{"compound": "amorphous InGaZnO4 of low density (5.53 g/cm³)", "system": "O atom (bonded to 1 In, 1 Ga and 1 Zn; 3.58 Å from the defect) at an O vacancy (charge 0; the missing O was bonded to 2 In and 2 Ga; nearest metals Ga at 1.7 Å, In at 1.8 Å, In at 2.4 Å, Ga at 2.5 Å and In at 3.3 Å)", "method": "HSE06 on r²SCAN geometries", "remark": "such values missed their lab check; a learned potential made the glass", "quadrupole coupling C_Q of ¹⁷O [MHz]": 5.16}